DFT results

[DFT-HSE06] H at an interstitial site in low-density amorphous InGaZnO₄, ρ = 4.75 g cm⁻³, simulation cell of 168 atoms, sample ID 7, Fermi level at the conduction band bottom, energies vs. ½H₂ (remark: a learned potential made the glass; not checked against measurements): formation energy at the most stable site (charge +1) = -1.04 eV, formation energy at the most stable site (charge -1, counting only the hydride at -1) = 0.23 eV